{"compound": "SnPtO4", "space_group": "#65", "system": "-1.5% biaxial strain in the (100) plane", "method": "mBEEF", "volume [Å3/atom]": 11.2}
{"compound": "Rh4Cu3Ag2", "space_group": "#44", "method": "WC", "D(E) averaged from about 0.2 eV below to about 0.2 eV above E_F [states/eV per atom]": 1.246}